First-principles data

Formula, Space group, Case, Theory, Isotropic ¹⁷O hyperfine coupling a [MHz], Axial ¹⁷O hyperfine coupling b (A∥ = a + 2b) [MHz], Quadrupole coupling eQVzz/h of ¹⁷O [MHz], Net spin on the atom (in its Voronoi cell) [electrons]
wurtzite zinc(II) oxide, P6₃mc, "Vac(Zn)–Li(Zn), charge -2, spin 1/2, about C1 symmetry, nucleus: O with 4 Zn at 1.97 to 1.99 Å, 3.01 Å from the atom with the most spin", PBEsol on HSE06 geometries, -1.16, -6.20, 0.27, 0.036